Simulation summary

We ran r2SCAN+rVV10 on the reaction Hf-O + HBr → Hf-Br + H-O of one molecule with one Hf-O bond in amorphous HfSiO4 (at one 2.17 Å bond picked as typical, with the attacked Hf bonded to 6 O, and the leaving O to 3 Hf at angles of 104° and 121° to the bond) (remark: this method missed its lab check on reaction energies; a learned potential made the glass; other bonds change too; the search is unsure in glasses with a metal; the molecule falls apart with no barrier) and found that its Gibbs energy of reaction ΔrG (25 °C, all partial pressures 1 bar) is 1.14 eV, its Gibbs energy of reaction ΔrG (400 °C, all partial pressures 1 bar) is 1.75 eV and its Gibbs energy of reaction ΔrG (900 °C, all partial pressures 1 bar) is 2.53 eV.